Computed values

| Crystal | System | Functional | Remark | Absolute IR intensity A per cell (E-field perpendicular to the surface) [km/mol] |
|---|---|---|---|---|
| α-cristobalite SiO2(101) with 4.9 NH2 per nm² | band of the Si-N stretch of NH2 bonded to Si (one mode per cell) at the reacting site before the step N-H* + SiMe3(NMe2) → N-SiMe3* + HNMe2, 1.6 nm² cell | rev-vdW-DF2 | not checked against measurements; one of several forms of this termination | 48 |